Al6 B4 Cu2 O17 (Cm, no. 8) was studied in r²SCAN, where its band-gap shift per unit pressure equals 8.3 meV/GPa, its theoretical volume deformation potential of the band gap a_V equals -1.10 eV, its theoretical volume deformation potential of the minimum direct band gap equals -1.18 eV, its fractional change in magnetic moment per fractional change in volume equals 0.02 and its bulk modulus equals 134 GPa.

Na2GeSiS4 (Pmn21) was studied in r²SCAN, where its theoretical smallest valence-to-conduction band separation at the same k-point equals 2.67 eV.

Within r²SCAN, Ba2 In3 Pt1 (Cm, no. 8) is found to have an absorptive part of the interband relative permittivity at 3 eV of 14 and an absorptive part of the interband relative permittivity at 5 eV of 4.8.

Within r²SCAN, F1 Na5 Nd4 O16 Si4 (I-4, no. 82) is found to have an elastic constant C11 of 149 GPa, an elastic constant C12 of 83.1 GPa, an elastic constant C13 of 71.0 GPa, an elastic constant C33 of 165 GPa, an elastic constant C44 of 50.1 GPa and an elastic constant C66 of 36.8 GPa.

CaAgAuGa2 (Imm2) was studied in r²SCAN, where its wavelength of the reflectance dip equals 720 nm and its reflectance at the local minimum of the reflection spectrum equals 59 %.

Ni1 Si1 V6 (Pm-3, no. 200) was studied in r²SCAN, where its absorptive part of the interband relative permittivity at 0.5 eV equals 88, its absorptive part of the interband relative permittivity at 0.75 eV equals 66, its absorptive part of the interband relative permittivity at 1 eV equals 65, its absorptive part of the interband relative permittivity at 1.25 eV equals 63, its absorptive part of the interband relative permittivity at 1.5 eV equals 54 and its absorptive part of the interband relative permittivity at 2 eV equals 32.

Cu1 Ga3 Ti2 (Cm, no. 8) was studied in r²SCAN, where its E_f equals -0.4 eV atom⁻¹.

Within HSE06, Ba1 F7 Mn1 V1 (C2/c, no. 15) is found to have a theoretical band gap of 3.4 eV.

Within r²SCAN, In1 Na3 O6 Y2 (C2/m, no. 12) is found to have an energy separation ΔE to the next valence band of 0.01 eV.

Within r²SCAN, H1 O2 Sr1 V1 (P4/mmm, no. 123) is found to have a 3d orbital population per V atom (occupied states) of 3.4, a DOS-weighted average of E − E_VBM over occupied V 3d states of -2.47 eV, a 2p orbital population per O atom (occupied states) of 5.1, a DOS-weighted average of E − E_VBM over occupied O 2p states of -4.29 eV, a 1s orbital population per H atom (occupied states) of 1.4 and a DOS-weighted average of E − E_VBM over occupied H 1s states of -4.82 eV.

La6 Mn1 S14 Sn2 (P3, no. 143) was studied in r²SCAN, where its mean Bader effective charge Q_B of La equals 1.96 e, its mean Bader effective charge Q_B of Mn equals 1.23 e, its mean Bader effective charge Q_B of Sn equals 1.60 e and its mean Bader effective charge Q_B of S equals -1.15 e.

Within r²SCAN, VNiB3 (Cmcm) is found to have a plasma frequency of 3.16 eV, a r.m.s. Fermi speed of 2.94 ×10⁵ m/s, a product of electrical resistivity ρ and carrier mean free path λ of 16.3 ×10⁻¹⁶ Ω m², a smallest principal plasma frequency of 2.45 eV, a largest principal plasma frequency of 3.68 eV and a resistivity scaling figure of merit ρλ for the best axis of 12.8 ×10⁻¹⁶ Ω m².

CaY2Ag6 (P6/mmm) was studied in r²SCAN, where its mean Bader atomic volume of calcium equals 14.5 Å³, its mean Bader atomic volume of yttrium equals 17.1 Å³ and its mean Bader atomic volume of silver equals 25.5 Å³.

Within r2SCAN+rVV10, As4 Ba3 Ge2 (C2/c, no. 15) is found to have a distance to the convex hull of 85 meV per atom, an atomization energy per atom of 3.88 eV atom⁻¹ and a calculated density of 5.09 g/cm3.

Within r2SCAN+rVV10, Cs4 Se6 Si1 Sn1 (Cm, no. 8) is found to have an E_f of -1.1 eV atom⁻¹.

Within r2SCAN + spin-orbit coupling, Au2 P1 Tl1 (I-42d, no. 122) is found to have a valence-band spin-splitting energy of 190 meV and a spin splitting Δ_CB of 210 meV.

BaSrSi4 (C2221) was studied in r²SCAN, where its shortest Si–Si distance equals 2.40 Å, its first-neighbor distance r(Sr–Si) equals 3.29 Å and its first-neighbor distance r(Ba–Si) equals 3.33 Å.

Ca1 Cl9 Mn2 Tl3 (P-3m1, no. 164) was studied in r2SCAN+U+rVV10, where its DOS effective mass m_d* of the conduction band equals 0.99 mₑ, its 300 K effective density of conduction-band states N_C equals 2.5e+19 cm^-3, its energy offset of the next same-spin conduction band equals 0.30 eV, its effective hole mass equals 7.1 mₑ, its m*_DOS,h equals 12 mₑ and its N_v at 300 K equals 1.1e+21 cm^-3.

Within r²SCAN, Ni5Zn2Si (I4/mmm) is found to have a ρλ along the worst axis of 11.9 ×10⁻¹⁶ Ω m².

F5 O7 V6 (Pm, no. 6) was studied in r2SCAN+U, where its PDOS(E_F) of vanadium 3d orbitals per eV per atom of V equals 0.60, its PDOS(E_F) of oxygen 2p orbitals per eV per atom of O equals 0.15 and its PDOS(E_F) of fluorine 2p orbitals per eV per atom of F equals 0.026.

Within r²SCAN, C6 Cs2 K1 Mn1 N6 (P21/c, no. 14) is found to have an energy separation to the next valence band of the same spin of 0.00 eV and an absolute energy difference between the majority- and minority-spin VBMs of 1.12 eV.

Within r2SCAN+rVV10, Ge1 P4 Sr4 (P-43n, no. 218) is found to have a 4s orbital population per Ge atom (occupied states) of 1.2, a DOS-weighted average of E − E_VBM over occupied Ge 4s states of -9.67 eV, a 4p orbital population per Ge atom (occupied states) of 2.6, a 3p orbital population per P atom (occupied states) of 4.5 and a DOS-weighted average of E − E_VBM over occupied P 3p states of -1.40 eV.

CsAsTeO6 (P312) was studied in r2SCAN shifted to the HSE06 gap, where its energy at which direct absorption first reaches 1 per micrometre equals 5.37 eV, its theoretical onset–gap separation (E_onset − E_gap) equals 0.57 eV, its energy at which direct absorption first reaches 10 per micrometre equals 5.66 eV, its α at 589 nm (direct transitions only) equals 0.00 per μm and its theoretical maximum power conversion efficiency of a 0.5 μm thick solar cell from direct absorption equals 0.0 %.

Within r2SCAN + spin-orbit coupling, Ce1 O8 Th3 (Pm-3m, no. 221) is found to have a valence-band spin-splitting energy of 0.00 meV, a k-linear spin-splitting coefficient of the valence band of 0.00 eV Å, a spin splitting Δ_CB of 0.00 meV and a SOC-induced spin-splitting parameter α (conduction band) of 0.00 eV Å.

Within r²SCAN, Au2 Mg8 Ni1 (C2/m, no. 12) is found to have an electronic DOS at the Fermi energy of 0.35 per eV per atom.

Within r²SCAN, Ir9 Ti1 W2 (P4/mmm, no. 123) is found to have a 3d orbital population per Ti atom (occupied states) of 2.8, an occupied Ti 3d band center relative to the Fermi level of -3.05 eV, a 5d orbital population per W atom (occupied states) of 4.8, an occupied W 5d band center relative to the Fermi level of -4.31 eV, a 5d orbital population per Ir atom (occupied states) of 7.9 and an occupied Ir 5d band center relative to the Fermi level of -3.95 eV.

Within r2SCAN+rVV10, La4 Sb1 Te3 (I4/mmm, no. 139) is found to have a bulk modulus B_0 of 60 GPa.

Within r²SCAN, C1 Co1 Cu1 La2 (P4/mmm, no. 123) is found to have an electronic DOS at the Fermi energy of 0.44 per eV per atom.

Cs2LiBiCl6 (Fm-3m) was studied in r2SCAN+rVV10, where its DOS-weighted average of E − E_VBM over occupied Cl 3p states equals -1.59 eV.

SrPtSbO6 (P312) was studied in r²SCAN, where its first-neighbor distance r(Pt–O) equals 1.98 Å, its first-neighbor distance r(Sb–O) equals 2.00 Å and its first-neighbor distance r(Sr–O) equals 2.53 Å.

Within r²SCAN, Ho6 Zn23 (Fm-3m, no. 225) is found to have a color coordinate L* of 81, a CIELAB red-green coordinate a* of 0.00, a CIELAB b* of 1 and a C*_ab of 1.

Na2 P2 S6 Tl2 (C2/m, no. 12) was studied in r2SCAN+rVV10, where its bulk modulus B_0 equals 26 GPa.